DFT results

crystal & symmetry & functional & formation energy [eV per atom] & measured \\
\hline
orthorhombic molybdic anhydride (MoO$_3$) & P2$_1$2$_1$2$_1$ & r2SCAN+U & -1.90 & MoO3 (orthorhombic MoO3 type, Pnma): formation enthalpy -1.955 eV/atom (298 K) \\